Calculations on Mo₃ReS₄Se₄ in Pm, #6 (-1.2% isotropic strain within the (001) plane) with r2SCAN+D3(BJ) yield a cell parameter a of 5.532 Å, a lattice parameter b of 3.184 Å, a c lattice constant of 12.79 Å, a ρ of 6.767 g/cm^3, an average nearest-neighbour interatomic distance of 2.425 Å and a distance from molybdenum to the closest atom in its first coordination shell of 2.388 Å. With B3LYP, we obtain for rock-salt CaS in Fm-3m (-1% uniaxial strain along [001]) (remark: doubtful: it includes the strain energy of another functional's geometry) a strain energy per atom of 2.018 meV/atom. Calculations on Mg₃CdO₄ in Pm3̄m, #221 (+2% (001) biaxial strain, out-of-plane dimension fixed) with DFT-PBEsol (remark: without LO-TO splitting) yield a maximum zone-center phonon frequency (no LO-TO splitting) of 561 1/cm. Calculations on NaLiTaVO₆ in R3, #146 (-2.4% isotropic strain within the (112̄0) plane) with DFT (LDA) yield a theoretical Eg (direct) of 2.060 eV.